Simulation summary

With MACE-MPA-0 (machine-learned potential), we obtain for Al4SiGe3O14 (space group R-3m, #166) (remark: without LO-TO splitting) a highest optical phonon frequency at Γ of 971 1/cm. With DFT-LDA, we obtain for Au2In3Sn (space group P-4m2) a formation energy of -0.25 eV/atom. Calculations on CaTlInBr3Cl (space group Cm) with PET-OMAD-S (machine-learned potential) yield a formation energy of -1.41 eV/atom. With DFT (PBEsol), we obtain for Al5As3Sb2 (space group Imm2, #44) (+1% isotropic strain within the (001) plane) a strain energy Es of 1.418 meV per atom and an average in-plane normal stress (+ tensile, − compressive) of 0.912 GPa. With optB88-vdW, we obtain for MgPb2I6 (space group C2/m, #12) (under uniaxial strain of -3% in the [010] direction) a strain energy Es of 3.040 meV per atom and a longitudinal stress in uniaxial tension (+) or compression (−) of -0.803 GPa. Calculations on SbNS2F6 (space group C2/m, #12) (at p = 3 GPa) with r2SCAN+D3(BJ) yield a V/N of 14.5 A^3/atom. With DFT (PBEsol), we obtain for CaRu2S5O (space group Cm) a density of states within about 0.4 eV of the Fermi energy of 0.450 states/eV per atom and a Γ-point frequency of the computational cell's topmost phonon branch of 497.0 1/cm. Calculations on AuGeAs2 (space group C2/m, #12) with TM yield a formation energy of 0.05 eV/atom.